DFT results

We ran DFT (LDA) on a neutral Si vacancy defect (Vac<sub>Si</sub>) (5-fold site) in CaBe2Ge2-type CeIr<sub>2</sub>Si<sub>2</sub> (supercell of 30 atoms) (remark: doubtful) and found that its total magnetization of the cell is 0.000 Bohr magnetons.
When Bi on the Ti site (Bi<sub>Ti</sub>) (site 2 of 2) in orthorhombic TiO<sub>2</sub> in Cmmm (+3% biaxial strain in the (110) plane, 1/8 doping) is calculated with DFT-PBE (remark: doubtful), the total magnetization of the cell is 0.498 Bohr magnetons and the largest local spin magnetic moment μ<sub>spin</sub> is 0.162 Bohr magnetons.